DFT results

PBEsol gives a free-standing 2D crystal of ordered GeS1.5Se0.5 (with the lattice vectors of Sn2S3Se) (remark: doubtful) an ionization potential of 6.64 eV.
AM05 gives MnCoNi2 (No. 216) a net moment of 1.45 μB per atom.
rVV10 gives AlB2Sb3 (P3m1) a density of 5.531 g/cm³, a mean distance to the nearest neighbour of 2.421 Å, a lattice constant a of 3.728 Å, a lattice constant c of 20.65 Å and a mean distance from the Sb site to its first shell of neighbours of 2.533 Å.
PBEsol predicts that Cu2AuGa (Fm-3m) has a calculated band gap of 0.00 eV.
PET-OMAD-S (machine-learned potential) predicts that Hf3VAlSi3 (No. 6) has a bulk modulus of 143 GPa.
WC gives cubic STO (No. 221) (under biaxial strain of +1.6% in the (001) plane) a calculated band gap of 1.70 eV. In the lab, unstrained SrTiO3 (perovskite, Pm-3m) shows a band gap of 3.3 eV.
r²SCAN predicts that Co3Ni3Cd2N2 (P4mm) has a density of states within about 0.2 eV of the Fermi level of 0.452 states/eV per atom, a spin polarisation near the Fermi level of -27.68 % and a largest spin moment on one atom of 1.300 μB.
r²SCAN predicts that ordered Sn0.125Si0.375Ge0.5 (No. 25) has a calculated smallest direct gap of 0.530 eV.
HSE06 predicts that a sheet of HfSnS2Se2 (+1.5% uniaxial strain in its plane, at right angles to a shortest lattice vector) (remark: doubtful) has an ionization potential of 6.29 eV.
LDA predicts that K2CaC2O6 (R-3m) (-1.5% biaxial strain in the (0001) plane) has a mean electron mass of 0.92 electron masses.
PW91 gives a sheet of PbBrI a hole mass (harmonic mean over directions) of 1.332 m_e.
r2SCAN+rVV10 predicts that WVS2Se2 (No. 156) (under biaxial strain of +2% in the (0001) plane) has a density of states within about 0.2 eV of the Fermi level of 0.156 states/eV per atom, a spin polarisation near the Fermi level of -38.35 % and a largest spin moment on one atom of 1.043 μB.